Calculated properties

- Si4O5N2 on Si(001), Si atom (bonded to 1 O at 1.64 Å, 2 N at 1.73 to 1.76 Å and 1 Si at 2.52 Å; 1.4 Å from the defect's centre; 5.0 Å into the amorphous Si4O5N2 from the interface) at an O vacancy (charge 0; 4.8 Å into the amorphous Si4O5N2 from the interface) in a stack: r2SCAN ΔSCF on HSE06 geometries (remark: atoms' shifts narrowly missed their lab check; one small model of the interface; the frozen core made Si's shifts 12% too large in test molecules) Si 2p CLS vs. the same atom with the defect absent -0.70 eV
- gas-phase dissociative electron attachment e⁻ + NHtBu → (CH3)2CNH + CH3⁻, parent molecule: tert-butylaminyl radical: B2GP-PLYP-D3(BJ)//ωB97X-D3(BJ) (remark: not checked against measurements) thermochemical threshold at 0 K 0.56 eV
- cyclo[CH(SiI₂)CHCHCHCH]/MoSi₂(101̄1) (hexagonal, Si termination): optB88-vdW//rev-vdW-DF2 (remark: the same calculation in rev-vdW-DF2 missed its lab check; the surface itself rearranges; some starts fell apart, so it may be short-lived) formation energy ΔEf with respect to gaseous HI, SiH₄, CH₄ and H₂ 2.62 eV
- InGaZnO₄ in the amorphous phase, Zn atom (bonded to 4 O; 1.80 Å from the defect) at an O vacancy (charge +2; the missing O was bonded to 2 Ga and 1 Zn; nearest metals Zn at 1.8 Å, Ga at 2.2 Å, Ga at 2.3 Å, Zn at 2.9 Å and Zn at 3.4 Å): HSE06 on r2SCAN geometries (remark: such values missed their lab check; a learned potential made the glass) ⁶⁷Zn C_Q -17.7 MHz
- tetragonal SrTiO3 [I4/mcm], vacancy of Ti, charge -3, spin 1/2, about C1 symmetry, nucleus: Ti with 6 O at 1.86 to 2.06 Å, 1.94 Å from the atom with the most spin: HSE06 (remark: this charge is never the stable one; some of the distortion may be the host's own) PAW-sphere p spin population of the atom -0.002 electrons, Nd↑ − Nd↓ in the atom's PAW sphere -0.037 electrons
- α-quartz SiO2 [P3221], As on O's site, in the growth that favours it most, with chemical potentials relative to the elements of -0.09 eV for As and -4.45 eV for O: r2SCAN with HSE06 band edges (remark: not converged with the cell's size; an unsure finite-size correction; not checked against measurements) formation energy in the +5 charge state with the Fermi level at the valence band maximum -3.46 eV, formation energy in the +4 charge state with the Fermi level at the valence band maximum -3.49 eV, formation energy in the +3 charge state with the Fermi level at the valence band maximum -3.00 eV, formation energy in the +2 charge state with the Fermi level at the valence band maximum -1.90 eV
- one hydrogen atom incorporated on the aluminum sublattice of Al₃Sc at 4.9 Å below the Al/Sc-terminated (111) face, H sits at the side of the vacancy, whose formation is included: RPBE on rescaled rev-vdW-DF2 geometries (remark: the same calculation in rev-vdW-DF2 missed its lab check on pure metals) substitution energy (H taken from gaseous ½ H2, Al returned to solid Al) 1.65 eV
- Σ57 (227)[1-10] symmetric tilt grain boundary in bcc Mo: r²SCAN (remark: this method missed its lab check) GBE 2.21 J/m², area-normalised excess volume 0.29 angstrom
- non-crystalline In–Ga–Zn oxide with [In]:[Ga]:[Zn] = 1:1:2, In atom (bonded to 4 O and 1 H; to 5 O without the defect; 2.07 Å from the defect) at an O vacancy holding one H (charge +1; as H on metal; the missing O was bonded to 1 In, 1 Ga and 1 Zn; nearest metals Ga at 1.6 Å, In at 2.1 Å, Zn at 2.4 Å, Zn at 3.2 Å and Zn at 3.3 Å): r²SCAN (remark: such values missed their lab check, which had only other elements; a learned potential made the glass) nuclear quadrupole interaction constant C_Q(¹¹⁵In) 305 MHz, EFG asymmetry parameter η 0.84
- c-BN, Ga dopant on a B site, uncharged defects, concentration 1×10^20 cm^-3: PBEsol (partly with r2SCAN force constants) + T-matrix and Boltzmann transport (remark: the same calculation in r2SCAN missed its lab check) mean inverse phonon lifetime at 3 THz from the defect mass difference alone 0.66 ns⁻¹, mean inverse phonon lifetime at 4 THz from the defect mass difference alone 2.6 ns⁻¹, mean inverse phonon lifetime at 6 THz from the defect mass difference alone 32 ns⁻¹, mean inverse phonon lifetime at 8 THz from the defect mass difference alone 400 ns⁻¹, mean inverse phonon lifetime at 12 THz from the defect mass difference alone 100 ns⁻¹, mean inverse phonon lifetime at 16 THz from the defect mass difference alone 67 ns⁻¹
- ZnO (P63mc) with Si on 6.25% of the Zn sites (2.6×10²¹ cm⁻³), periodic array of neutral dopants, at the undoped r2SCAN lattice, no spin-orbit coupling: r²SCAN (remark: the same calculation in HSE06 missed its lab check) conduction-electron optical mass m_opt 0.734 m₀, unscreened free-carrier plasma energy 3.15 eV
- pristine Ru(0001), C atom (in C2H5Ga; bonded to 3 H and C) of reacted GaEt3 (split into C2H5Ga (on Ru) and 2 × C2H5 (on Ru)), adsorbed at a surface density of 0.99 × 10¹⁴ per cm²: r2SCAN ΔSCF on r2SCAN+rVV10 geometries (remark: not checked against measurements; other products may be lower) initial-state part of the C 1s shift (relative to C bonded to 3 H and C in gaseous GaEt3, after adding the adsorbate-free surface's work function) 1.16 eV
- gaseous V(CF3)Cl3, name: trichloro(trifluoromethyl)vanadium: ωB97X-D3(BJ) Hirshfeld charge on V 0.34 e, net Hirshfeld charge on the CF3 ligand -0.10 e, lowest Cl Hirshfeld atomic charge -0.09 e, maximum Cl partial atomic charge (Hirshfeld) -0.05 e, V Hirshfeld spin population 0.97, Hirshfeld spin population on the CF3 ligand -0.03
- Si(100)-(2×1), with one F on each dimer atom, Cl atom (in Cl3Hf; bonded to Hf; one of 3 alike) of reacted HfCl4 (split into Cl3FHf (with F from the slab, on F) and Cl (on Si)), coverage 0.85 per nm²: PBEsol ΔSCF on r2SCAN+rVV10 geometries (remark: not checked against measurements; other products may be lower) Cl 2p3/2 BE shift (reference: Cl attached to Hf in HfCl₄ vapor) -1.30 eV
- aqueous protolytic equilibrium [Ru(OH)(H₂O)₅]²⁺ ⇄ [Ru(OH)₂(H₂O)₄]⁺ + H⁺: ωB97M-V/SMD//B3LYP-D4 with 12 explicit outer waters (remark: this method missed its lab check; the method's mean absolute error on like measurements is 1.6 log units) negative base-10 logarithm of the acid dissociation constant at 25 °C 3.8, standard Gibbs energy of reaction (ΔrG°) at 25 °C 21.7 kJ/mol
- Co(CH₂CHCH₂)(CO)₂* → Co(CH₂CHCH₂)(CO)* + CO* on Co/Si-terminated CoSi(100): r2SCAN+rVV10//rev-vdW-DF2 (remark: this method puts whole depositions too far uphill; the slab's lower magnetic state isn't used) reaction energy at infinite separation of the adsorbed species -0.71 eV